Computed values

When TlOH (R-3m) is calculated with HSE06, the theoretical band gap E_g is 2.12 eV. We ran r²SCAN on tetragonal YC2 (I4/mmm) and found that its K_0 is 120 GPa. We ran r2SCAN+rVV10 on SnCsAsSe4 (P-1, triclinic) and found that its theoretical band gap E_g is 1.33 eV. We ran r2SCAN+rVV10 on BiAuCa (P63mc, hexagonal) and found that its formation energy is -0.76 eV per atom. We ran r2SCAN+rVV10 on Ba4Se2H2F8 (P-1, triclinic) and found that its magnetic moment is 0.00 μB/atom. When Fe2NaSe2 (C2/m, monoclinic) is calculated with r²SCAN, the magnetic moment is 0.00 μB/atom. When RbY2Te5 (Fmm2) is calculated with r2SCAN+rVV10 (remark: the magnetic order is undecided), the magnetic moment is 0.00 μB/atom. We ran r²SCAN on orthorhombic BaF2 (Pnma, orthorhombic) and found that its magnetic moment is 0.00 μB/atom. Experimentally, YGe2 (Cc (tetragonal), I41/amd) has a band gap of 0 eV (a metal, no gap). We ran r²SCAN on YGe2 (I41/amd) (no spin) and found that its theoretical band gap E_g is 0.00 eV. When Cr2Gd2C3 (C2/m, monoclinic) (double counting: fixed, kelvin: 600) is calculated with PBEsol+DMFT at 600 K with a fixed double counting, paramagnetic, the paramagnetic DMFT band gap is 0.0 eV, the m*/m_band (DMFT) is 1.2, the Sommerfeld coefficient γ per formula unit from DMFT is 14.0 mJ/(mol K²), the DMFT persistent local moment is 0.3 μB and the DMFT instantaneous local magnetic moment is 1.90 μB. We ran r²SCAN on GeSiP2N6 (C2/c, monoclinic) and found that its formation energy is -0.48 eV per atom. When Co2Mn (I4/mmm, tetragonal) is calculated with r²SCAN, the formation energy is -0.14 eV per atom. We ran r2SCAN+rVV10 on ZnCoS2 (Pna21) and found that its volume is 18.7 Å^3/atom. When SnPb2S4 (Pbam, orthorhombic) is calculated with r²SCAN, the magnetic moment is 0.00 μB/atom. When CdNiFe4O8 (R3m) is calculated with r2SCAN+U, the magnetic moment is 0.86 μB/atom. When Rb2TlAsI6 (Fm-3m) is calculated with r²SCAN, the volume is 45.6 Å^3/atom. We ran r²SCAN on Pb2Ir9La3B4 (C2/m, monoclinic) (non-spin-polarized) and found that its D_calc is 14.60 g/cm³, its cohesive energy of the solid is 6.51 eV per atom and its density of states at the Fermi level is 0.32 per eV per atom. We ran PBE on cubic antiperovskite ZnNi3N and found that its formation energy is -0.13 eV per atom. When InAu2La2 (P4/mbm, tetragonal) is calculated with r²SCAN, the volume is 26.8 Å^3/atom. When NiFeAs (P-62m, hexagonal) is calculated with r²SCAN, the volume is 12.9 Å^3/atom. When Ir6FeMn3 (P4/mmm, tetragonal) is calculated with r²SCAN, the D_calc is 16.73 g/cm³, the cohesive energy of the solid is 6.01 eV per atom and the density of states at the Fermi level is 0.675 per eV per atom. When CsTaAs2O8 (C2/m, monoclinic) is calculated with HSE06, the theoretical smallest valence-to-conduction band separation at the same k-point is 4.91 eV. We ran r2SCAN+rVV10 on SnPbCs2 (Cc, monoclinic) and found that its magnetic moment is 0.00 μB/atom. We ran r²SCAN on BaSr(BH4)3Cl (Cmcm) and found that its magnetic moment is 0.00 μB/atom. When Co2GdS (P4mm, tetragonal) is calculated with r²SCAN, the formation energy is -0.57 eV per atom. We ran r²SCAN on Tl2BrCl (R-3m, rhombohedral) and found that its theoretical band gap E_g is 2.59 eV. When OsLu (Fm-3m, cubic) is calculated with r²SCAN, the D_calc is 14.00 g/cm³ and the cohesive energy of the solid is 5.52 eV per atom. We ran r2SCAN+D4 on (C12H8Cl)Cl (P-1) and found that its magnetic moment is 0.00 μB/atom. We ran PBEsol+DMFT at 600 K with a fixed double counting, paramagnetic on Ni2In-type CoMnGe (double counting: fixed, kelvin: 600) and found that its paramagnetic DMFT band gap is 0.0 eV, its largest persistent on-site moment along one axis in the paramagnetic DMFT solution is 3.1 μB and its largest instantaneous local magnetic moment along one axis from DMFT is 3.40 μB. We ran PBE on TlRbO2 (R-3m, rhombohedral) and found that its D_calc is 7.61 g/cm³, its decomposition energy ΔE_d (compound minus competing phases) is -41 meV/atom and its cohesive energy of the solid is 3.20 eV per atom. We ran HSEsol on Cd2CsCl5 (P-3m1, trigonal) and found that its magnetic moment is 0.00 μB/atom. We ran a test of r2SCAN+U's magnetic order (no splitting calculated) on CoMnO3 (R3c) and found that its average altermagnetic spin splitting (HSE06) is 0.000 eV.